| formula | system | method | remark | result |
|---|---|---|---|---|
| OH-terminated amorphous HfO2 (6.7 OH nm⁻²) | reaction OH* + PhPO3H2 → C6H6O3P* + H2O (PhPO3H2 = phenylphosphonic acid), 1.19 nm² cell | optB88-vdW//r2SCAN+rVV10 | not checked against measurements; one patch of a glass that a learned potential made | energy of the adsorbed products relative to the separated reactants -2.14 eV; reaction energy between isolated reactants and isolated products, surface annealed -1.16 eV |
| *CH2CC → *CHCC + *H on TaSi2(10-12) (Si-terminated) | - | r2SCAN+rVV10//rev-vdW-DF2 | not checked against measurements; the surface itself rearranges | ΔE_r (each adsorbed species calculated separately) -0.23 eV |
| bare W(110) | reaction [C8H20NSi]* + HfCl4 → Cl* + [C8H20NSi]HfCl3* at a full inhibitor layer of butyl(dimethylamino)dimethylsilane (bound by SiMe2(nBu)(NMe2) → SiC8H20N* + ½ H2; 2.0 per nm²), 1.48 nm² cell | r2SCAN+rVV10 | not checked against measurements | energy of the adsorbed products relative to the separated reactants 0.38 eV |
| otherwise H-covered Si(001)-2×1 | reaction SiH2* → Si* + H2(g) (elimination from an adsorbed fragment; the group's H leaves with one of its own H atoms) bridging neighbouring atoms of two dimers in one row (Si and Si), 2.36 nm² cell | ωB97M-V//r2SCAN+rVV10 with a CCSD(T) cluster correction | not checked against measurements | reaction energy with products at infinite separation 1.39 eV; reaction energy, final state = products on the surface before desorption 1.36 eV; E_des (product) 0.02 eV |
| reaction Ru(acac)(CO)2* → Ru(acac)(CO)* + CO* on Ru/Si-terminated CsCl-type RuSi(110) | acac: acetylacetonate | RPBE//rev-vdW-DF2 | this method puts whole depositions too far uphill | ΔE_r (each adsorbed species calculated separately) -0.25 eV |
| surface reaction SiH2I2_ad → SiH2I_ad + I_ad on Si-terminated MoSi2(112) (tetragonal phase) in the presence of 12.1 coadsorbed O per nm² | 1.24 nm² cell | r2SCAN+rVV10//rev-vdW-DF2 | not checked against measurements; the surface itself rearranges; the layer has a lower arrangement that the search missed; may include a further rebuilding of the surface | ΔE_r (each adsorbed species calculated separately) -0.16 eV |
| cyclo[C(CH)CHCHCHCH]* + O* → cyclo[C(C)CHCHCHCH]* + OH* on Ir(111) | - | r2SCAN+rVV10//rev-vdW-DF2 | not checked against measurements | ΔE_r (each adsorbed species calculated separately) 0.25 eV |
| reaction Ru(Cp)* + O* → Ru* + cyclo[CH(O)CHCHCHCH]* on Ru(10-15) | - | r2SCAN+rVV10//rev-vdW-DF2 | this method puts whole depositions too far uphill | ΔE_r (each adsorbed species calculated separately) 1.90 eV |
| pristine Pd(111) surface | etch step XeF2(g) → F (on 3 Pd) + XeF (on 1 Pd) (XeF2 breaking its Xe-F bond), 1.05 nm² cell | r2SCAN+rVV10 | not checked against measurements; r2SCAN+rVV10's magnetism here may be an artefact | reaction energy ΔE_r from the isolated reactants to the product -1.84 eV |
| reaction Zr(CH3)(Cp)* → Zr(CH3)* + (Cp)* on Si-terminated ZrSi2(021) (axes c < a < b) | - | r2SCAN+rVV10//rev-vdW-DF2 | this method puts whole depositions too far uphill | ΔE_r (each adsorbed species calculated separately) 1.27 eV |
| the reaction SiIOC(CH3)(CHC(CH3)(O))* → SiOC(CH3)(CHC(CH3)(O))* + I* on Co/Si-terminated CoSi(100) | - | rev-vdW-DF2 | not checked against measurements; close to its periodic image, so may depend on the cell's size | ΔE_r (each adsorbed species calculated separately) 0.32 eV |
| the reaction Ta(NH2)Cl4* → Ta(HCl)(NH)Cl3* on N-terminated ε-TaN(10-11) | - | rev-vdW-DF2 | this method puts whole depositions too far uphill; a bond is so stretched that an adsorbate may be little more than its pieces | ΔE_r (each adsorbed species calculated separately) 1.36 eV |
| the reaction CH3I* → CH3* + I* on Mo(321) | - | r2SCAN+rVV10//rev-vdW-DF2 | not checked against measurements | ΔE_r (each adsorbed species calculated separately) -2.67 eV |
| decomposition of adsorbed MoO(H2O)(NH2) to adsorbed MoO(NH2) and H2O over the Mo/N-terminated (001) surface of β-Mo2N | - | optB88-vdW//rev-vdW-DF2 | this method puts whole depositions too far uphill | ΔE_r (each adsorbed species calculated separately) -0.09 eV |
| elementary step NH3(ads) + O(ads) → NH2(ads) + OH(ads) on the Si-terminated (10-12) surface of NbSi2 | - | r2SCAN+rVV10//rev-vdW-DF2 | not checked against measurements; the surface itself rearranges | ΔE_r (each adsorbed species calculated separately) -0.32 eV |
| the reaction Ta(CH3)Cl2* → Ta(CH3)Cl* + Cl* on Al-terminated Al3Ta(110) | - | optB88-vdW//rev-vdW-DF2 | this method puts whole depositions too far uphill | ΔE_r (each adsorbed species calculated separately) 0.18 eV |
| *C2H5 → *CH3CH + *H on Al3Ti(110) (Al-terminated) | - | r2SCAN+rVV10//rev-vdW-DF2 | not checked against measurements | ΔE_r (each adsorbed species calculated separately) 0.23 eV |
| CH3CH(CH3)NCHCH3* → CH3CH(CH3)NCCH3* + H* on the Al-terminated θ-CuAl2(001) surface | - | r2SCAN+rVV10//rev-vdW-DF2 | not checked against measurements | ΔE_r (each adsorbed species calculated separately) 0.97 eV |
| organosilicate glass (SiCOH) with CH3/Si = 2/3 (Si27C18O45H54 model) | reaction Si-CH3 + NH3 → Si-NH2 + CH4 of one molecule with one Si-CH3 bond, at one 1.84 Å bond picked as typical, with the attacked Si bonded to 3 O and 1 C, and the leaving C to 3 H and 1 Si at angles of 109°, 110° and 113° to the bond | rev-vdW-DF2 on r2SCAN+rVV10 geometries | the same calculation in r2SCAN+rVV10 missed its lab check on reaction energies; the glass is a bond-switching model | final-state energy relative to the free reactant molecule and pristine glass (by-product in the gas phase, negative if exoergic) -0.63 eV |
| dissociation of adsorbed SiH3I into adsorbed SiH3 and adsorbed I on the Si-terminated (021) surface of C49-TiSi2 (indexed with a < c < b) | - | rev-vdW-DF2 | not checked against measurements | ΔE_r (each adsorbed species calculated separately) -1.60 eV |
| OH-terminated amorphous TiO2 (4.1 OH nm⁻²) | reaction O-H* + RuCpEt(CO)2 → O-RuEt(CO)2* + CpH (RuCpEt(CO)2 = dicarbonyl(cyclopentadienyl)(ethyl)ruthenium), 1.46 nm² cell | r2SCAN+rVV10 | not checked against measurements; one patch of a glass that a learned potential made | energy of the adsorbed products relative to the separated reactants -0.21 eV; E(separated products) − E(separated reactants) 0.87 eV; reaction energy between isolated reactants and isolated products, surface annealed 0.68 eV; byproduct desorption energy, E_des 1.08 eV |
| a-SiO2 (1.4 free OH nm⁻²) | etch step (*O)3Si(OH) + HF(g) → (*O)2SiF(OH) + *OH (HF breaking the Si-O back bond), at the Si that starts bonded to O at 1.62, O at 1.64, O at 1.64 and O at 1.66 Å, whose 1.64 Å bond breaks, 1.45 nm² cell | RPBE//r2SCAN+rVV10 | not checked against measurements; one patch of a glass that a learned potential made; one site of one small amorphous model; the surface is metastable, as it has a lower form | energy of the product state with respect to the non-interacting reactants 0.30 eV; ΔE_r for the best of the sites examined (separated reactants to product) -1.68 eV |
| reaction Ti(N(CH3)2)(NH)* → Ti(N(CH3)2)* + NH* on N/Ti-terminated TiN(100) | - | rev-vdW-DF2 | this method puts whole depositions too far uphill | ΔE_r (each adsorbed species calculated separately) 2.44 eV |
| the reaction cyclo[C(CHC)CCCHCH]* → CCHCHC(C)CHC* on Rh(211) | - | optB88-vdW//rev-vdW-DF2 | not checked against measurements | ΔE_r (each adsorbed species calculated separately) -0.39 eV |
| the reaction SiHOCH(CH2N(CH3)2)(CH3)* → SiOCH(CH2N(CH3)2)(CH3)* + H* on Ni/Si-terminated NiSi(010) (axes b < a < c) | - | RPBE//rev-vdW-DF2 | not checked against measurements | ΔE_r (each adsorbed species calculated separately) -0.42 eV |
| hydroxylated m-ZrO2(-111) (4.5 bridging OH nm⁻²) | reaction O-H* + (O)2Zr(NMe2)2* → (O)3Zr(NMe2)* + HNMe2 (later ligand exchange; following O-H* + Zr(NMe2)4 → O-Zr(NMe2)3* + HNMe2 and then O-H* + O-Zr(NMe2)3* → (O)2Zr(NMe2)2* + HNMe2; the grafted Zr is bonded to four O of the surface), 1.33 nm² cell | HSE06-D3(BJ)//r2SCAN+rVV10 | not checked against measurements; the initial surface has a lower form | ΔE_rxn (separated products, best site found) 0.85 eV |
| bare Cu(111) | reaction [C4H4N]* + Hf(NMe2)4 → NMe2* + [C4H4N]Hf(NMe2)3* (Hf(NMe2)4 = tetrakis(dimethylamido)hafnium) at a full inhibitor layer of pyrrole (bound by pyrrole → C4H4N* + ½ H2; 4.0 per nm²), 1.48 nm² cell | rev-vdW-DF2//r2SCAN+rVV10 | not checked against measurements; a product has no bond to the surface, and might desorb | energy of the adsorbed products relative to the separated reactants -0.08 eV |
| the reaction CHCHCH* → CHCHC* + H* on Si-terminated tetragonal WSi2(112) | - | r2SCAN+rVV10//rev-vdW-DF2 | not checked against measurements | ΔE_r (each adsorbed species calculated separately) -0.54 eV |
| reaction Me-amd* → CH3NC(CH2)NCH3* + H* on Si-terminated MnP-type RhSi(011) (axes b < a < c) | Me-amd: N,N'-dimethylacetamidinate | r2SCAN+rVV10//rev-vdW-DF2 | not checked against measurements | ΔE_r (each adsorbed species calculated separately) 0.67 eV |
| LaF3(0001) | ligand transfer F* + Sn(acac)2 → acac* + SnF(acac), which hands acac to a top La atom (originally bonded to 9 F), 1.33 nm² cell | r2SCAN+rVV10 | not checked against measurements; the ligand ends on another atom | energy of reaction between the separated reactants and the separated products -0.25 eV; reaction energy of the product desorption step 0.92 eV |
| the reaction SiClI3* → SiClI2* + I* on Si-terminated TiSi(210) (axes b < c < a) | - | rev-vdW-DF2 | not checked against measurements; an adsorbate has partly split | ΔE_r (each adsorbed species calculated separately) -0.82 eV |
| (2×1) Ge(100) with one hydrogen atom chemisorbed on each atom of the surface dimers | etch step (*Ge)GeF3 + H2O(g) → *GeH + GeF3(OH)(g) (H2O breaking the last Ge-Ge back bond; once the site has reacted with 2 HF), 1.28 nm² cell | rev-vdW-DF2//r2SCAN+rVV10 | not checked against measurements; may include the relief of strain in an etched pit | net energy change from isolated reactants to isolated products 0.70 eV; relative energy of the adsorbed product state (separated reactants = 0) 0.30 eV; energy required to desorb the volatile reaction product 0.41 eV |